First-principles data

Compound & Symmetry & System & Theory & Density of states within about 0.2 eV of the Fermi energy [states/eV per atom] \\
\hline
TiRu3RhAl3 intermetallic & P4mm & (110) surface, 10.6 Å thick film & SG4 & 0.811 \\